Simulation summary

Q: What does LDA give for HfNbSe4 (P2/m) (remark: doubtful: it includes the strain energy of another functional's geometry)?
A: The formation energy per atom is -1.1 eV atom⁻¹.

Q: What does PBE+D3(BJ) give for trigonal In8AsP3Sb4 (P3m1) (remark: doubtful: it includes the strain energy of another functional's geometry)?
A: The formation energy per atom is -0.1 eV atom⁻¹.

Q: What does PBE give for beta-Ge3N4 (remark: doubtful: it includes the strain energy of another functional's geometry)?
A: The formation energy per atom is 0.0 eV atom⁻¹.
Experimentally, Ge3N4 (phase not stated) has a formation enthalpy of -65.3 kJ/mol (298 K).

Q: What does PW91 give for α-PbO2-type SnO2 (Pbcn) (remark: doubtful: it includes the strain energy of another functional's geometry)?
A: The formation energy per atom is -1.7 eV atom⁻¹.
In the lab, SnO2 (tetragonal, P42/mnm) shows a formation enthalpy of -577.6 kJ/mol (298.15 K).

Q: What does LDA give for a nanosheet of monoclinic BiSb3Te6 (Pm) (1L)?
A: The formation energy per atom is -0.1 eV atom⁻¹.

Q: What does SevenNet-0 (machine-learned potential) give for WSiC2 (P3m1)?
A: The formation energy per atom is 0.2 eV atom⁻¹.

Q: What does LDA give for triclinic TaW2MoS8 (P1) (remark: doubtful: it includes the strain energy of another functional's geometry)?
A: The formation energy per atom is -1.1 eV atom⁻¹.

Task: estimate the optB88-vdW result for BAs (P63/mmc) (remark: doubtful: it includes the strain energy of another functional's geometry).
Answer: formation energy per atom 0.4 eV atom⁻¹